First-principles data

* MoWO6 (Pm, No. 6), nanosheet, 2L: DFT (PBEsol) (remark: doubtful) EA 7.0 eV
* Bi4Sb2STe8 (P-1, No. 2), Mg_Bi center (next to 2 S and 4 Te), site fraction 1/8: r2SCAN+rVV10 substitutional energy -1.2 eV
* YBr (P-3m1), sheet, 3 layers: r2SCAN+D3(BJ) work function Φ 4.5 eV
* CuAg (R-3m, No. 166), (11-20) facet, 6.9 Å thick film: PET-OMAD-S (machine-learned potential) specific surface energy 1.4 J/m2